Q: What does ωB97M-V//r2SCAN+rVV10 give for HfCl4 adsorbed on a full inhibitor layer of tris(dimethylamino)(methyl)silane (bound by SiMe(NMe2)3 + H* → SiC5H15N2* + C2H7N; 1.4 per nm²) on amorphous SiO2 with 4.1 OH per nm² (1.45 nm² cell) (remark: not checked against measurements; one patch of a glass that a learned potential made; the slab has a lower form)?
A: The molecular E_ads, negative for exothermic adsorption is -0.95 eV.

Task: estimate the HSE06-D3(BJ)//r2SCAN+rVV10 result for bis(cyclopentadienyl)ruthenium adsorbed on amorphous Al2O3 with 7.2 OH per nm² (1.11 nm² cell) (remark: not checked against measurements; one patch of a glass that a learned potential made; the slab has a lower form).
Answer: molecular E_ads, negative for exothermic adsorption -0.99 eV